DFT results

DFT (r2SCAN) gives MoGaB [Cmcm] a plasma frequency of 3.23 eV, a rms Fermi velocity of 4.50 ×10⁵ m/s, a resistivity times mean free path of 22.4 ×10⁻¹⁶ Ω m², a lowest plasma frequency of 2.31 eV, a highest plasma frequency of 4.02 eV and a resistivity times mean free path along best axis of 14.6 ×10⁻¹⁶ Ω m². DFT (r2SCAN) gives Mg$_{4}$NiZn [I4/mcm] a mean Bader charge (Mg) of 1.30 e, a mean Bader charge (Ni) of -3.21 e and a mean Bader charge (Zn) of -2.00 e. DFT (r2SCAN) gives Zr$_{7}$Bi [Fm$\bar{3}$m] a volume of 23 Å³/atom. r2SCAN+rVV10 predicts that Ag$_{2}$CuGeTe$_{4}$ [I$\bar{4}$] has a formation energy of -0.1 eV/atom. DFT (r2SCAN) gives Ca$_{2}$MgO$_{3}$ [P$\bar{3}$m1] a mean Bader basin volume (Ca) of 11.1 Å³, a mean Bader basin volume (Mg) of 5.1 Å³ and a mean Bader basin volume (O) of 15.4 Å³. DFT (r2SCAN) gives Mg3Pt4Si2 [C2/m] a volume of 16 Å³/atom. r2SCAN+rVV10 predicts that C$_{6}$H$_{16}$In$_{2}$N$_{2}$Se$_{5}$ [C2/c] has an electron density of states mass of 4.0 m_e, an effective density of conduction states at 300 K of 2e+20 per cm³, a distance to the next conduction band of 0.66 eV, a hole mass of 7.2 m_e, a hole density of states mass of 7.1 m_e and an effective density of valence states at 300 K of 4.8e+20 per cm³. r2SCAN+rVV10 predicts that KCd$_{4}$SbP$_{2}$ [R$\bar{3}$m] has a mean Bader basin volume (K) of 20.9 Å³, a mean Bader basin volume (Cd) of 23.0 Å³, a mean Bader basin volume (Sb) of 33.5 Å³ and a mean Bader basin volume (P) of 31.1 Å³.